DFT results

diamond cubic silicon, Zn_Si-Zn_Si associate, charge -1, spin 1/2, about C2h symmetry, nucleus: Si with 4 Si at 2.35 to 2.36 Å, 3.81 Å from the atom with the most spin, mean of 4 alike / PBEsol on HSE06 geometries (remark: probably depends on the cell's size) / net unpaired spin inside the atomic Voronoi polyhedron: 0.015 electrons